[r2SCAN+rVV10] AmICl in Pnma, No. 62: hole effective mass along [010] = 22 mₑ
[r2SCAN+rVV10] C4H3N3O4Zn in Pca21: hole effective mass along [010] = 3.0 mₑ, hole eff. mass (c direction) = 8.2 mₑ, hole effective mass along [100] = 38 mₑ
[DFT-r2SCAN] Sr2GdRuO6 in I4/m: effective mass of holes in the a–b plane = 3.0 mₑ
[r2SCAN+rVV10] C6H12O4 in P2/c, No. 13: m_h* (12° from c*) = 7.8 mₑ, m_h* (12° from a) = 29 mₑ
[DFT-r2SCAN] LuNbO4 in P2/c, No. 13: hole eff. mass (19° from c) = 1.4 mₑ, effective mass of holes at 19° to the bc-plane normal = 2.9 mₑ, hole effective mass along [010] = 3.9 mₑ
[r2SCAN+rVV10] Ba2CaIn2P4 in C2/m: hole eff. mass (c direction) = 0.33 mₑ, hole effective mass along [010] = 3.0 mₑ, hole effective mass perpendicular to the bc plane = 5.6 mₑ
[r2SCAN+rVV10] Bi4MnTe7 in C2/m, No. 12: hole effective mass along [010] = 0.86 mₑ, effective mass of holes at 6° to the bc-plane normal = 1.1 mₑ, hole eff. mass (6° from c) = 1.5 mₑ
[r2SCAN+rVV10] BiIBr4 in C2/c, No. 15: hole effective mass along [010] = 1.2 mₑ, hole mass m_h at 15 degrees from [101] = 1.6 mₑ, hole mass m_h at 19 degrees from [10−1] = 3.4 mₑ
[r2SCAN+rVV10] Na4GeSe4·14H2O in C2: m_h* (21° from c*) = 17 mₑ, hole mass m_h at 6 degrees from [10−1] = 31 mₑ
[r2SCAN+U+rVV10] RbCo2SbBr8 in R-3, No. 148: effective mass of holes in the a–b plane = 6.7 mₑ, hole eff. mass (c direction) = 6.8 mₑ
[DFT-r2SCAN] Pb2CuPaS5 in Cmc21: hole eff. mass (c direction) = 0.86 mₑ, hole effective mass along [100] = 0.97 mₑ
[DFT-r2SCAN] Li3SbS3 in Pna21, No. 33: hole eff. mass (c direction) = 1.9 mₑ, hole effective mass along [010] = 1.9 mₑ, hole effective mass along [100] = 2.8 mₑ
[r2SCAN+rVV10] Mg2In2S5 in P-3m1, No. 164: effective mass of holes in the a–b plane = 1.6 mₑ
[r2SCAN+U+rVV10] RbScVCl6 in P-31c, No. 163: effective mass of holes in the a–b plane = 44 mₑ
[DFT-r2SCAN] Sr2BiInO6 in P21/c, No. 14: m_h* (9° from a) = 2.5 mₑ, hole effective mass along [010] = 2.7 mₑ, m_h* (9° from c*) = 3.2 mₑ
[r2SCAN+rVV10] (H3O)2HfF6 in P-3m1, No. 164: effective mass of holes in the a–b plane = 36 mₑ, hole eff. mass (c direction) = 10 mₑ
[r2SCAN+rVV10] C13H15NO5S in P-1, No. 2: hole mass m_h at 2 degrees from [10−1] = 2.4 mₑ, hole effective mass at 18° from the normal to the ac plane = 18 mₑ, hole mass m_h at 15 degrees from [111] = 28 mₑ
[DFT-r2SCAN] MgHgS2 in R-3m: effective mass of holes in the a–b plane = 1.3 mₑ, hole eff. mass (c direction) = 1.0 mₑ
[r2SCAN+U] TlVCl2F in P4/mmm, No. 123: effective mass of holes in the a–b plane = 10 mₑ, hole eff. mass (c direction) = 8.3 mₑ
[DFT-r2SCAN] GaSbO3 in Pcca, No. 54: hole effective mass along [100] = 0.60 mₑ, hole effective mass along [010] = 2.0 mₑ, hole eff. mass (c direction) = 2.4 mₑ
[r2SCAN+rVV10] Sn2OF2 in C2/m, No. 12: hole eff. mass (c direction) = 0.68 mₑ, hole effective mass along [010] = 1.2 mₑ, hole effective mass perpendicular to the bc plane = 3.4 mₑ
[DFT-r2SCAN] Lu3RuO7 in Amm2, No. 38: hole eff. mass (c direction) = 8.8 mₑ, hole effective mass along [010] = 9.6 mₑ, hole effective mass along [100] = 25 mₑ
[r2SCAN+U] AgFe(SO4)2 in C2/m, No. 12: hole eff. mass (21° from c) = 4.8 mₑ, hole effective mass along [010] = 9.4 mₑ, hole mass m_h at 20 degrees from [101] = 11 mₑ
[DFT-r2SCAN] K2SrPbF8 in P2/m, No. 10: hole eff. mass (c direction) = 2.1 mₑ, hole effective mass perpendicular to the bc plane = 18 mₑ
[DFT-r2SCAN] Ag2F5 in C2/m, No. 12: hole effective mass along [100] = 0.48 mₑ, out-of-plane hole effective mass (⊥ ab) = 5.9 mₑ, hole effective mass along [010] = 17 mₑ
[r2SCAN+rVV10] RbCeGaS4 in P21/m: hole effective mass along [010] = 0.27 mₑ, hole effective mass along [100] = 1.4 mₑ, out-of-plane hole effective mass (⊥ ab) = 10 mₑ
[r2SCAN+rVV10] C6H8Br2Cl4N4Pd in C2/c, No. 15: m_h* (8° from a) = 25 mₑ, hole effective mass along [010] = 44 mₑ
[r2SCAN+rVV10] MgHg2Cl6 in P-1, No. 2: hole mass m_h at 18 degrees from [1−10] = 0.91 mₑ, hole mass m_h at 22 degrees from [111] = 2.6 mₑ, hole mass m_h at 12 degrees from [11−1] = 7.4 mₑ
[r2SCAN+rVV10] Cs2CeS2Cl2 in I4/mmm, No. 139: effective mass of holes in the a–b plane = 0.47 mₑ
[r2SCAN+U] KMn(CO3)F in P-6c2, No. 188: effective mass of holes in the a–b plane = 26 mₑ, hole eff. mass (c direction) = 3.3 mₑ
[r2SCAN+rVV10] SrYAuSe3 in Cmcm: hole effective mass along [100] = 0.32 mₑ, hole eff. mass (c direction) = 0.98 mₑ, hole effective mass along [010] = 1.8 mₑ
[DFT-r2SCAN] PbHf(AsO4)2 in C2/m: hole mass m_h at 5 degrees from [10−1] = 1.0 mₑ, hole mass m_h at 2 degrees from [101] = 2.2 mₑ, hole effective mass along [010] = 4.3 mₑ